compound; space group; functional; remark; result
trigonal PbAl2HfO6; P-3m1, no. 164; SevenNet-l3i5 (machine-learned potential); -; lowest zone-center optical phonon frequency (negative if imaginary) 48.06 cm-1
rocksalt cobaltous oxide; Fm-3m, no. 225; DFT (PBEsol); "not the ground state; doubtful"; magnetic moment 1.47 μ_B/atom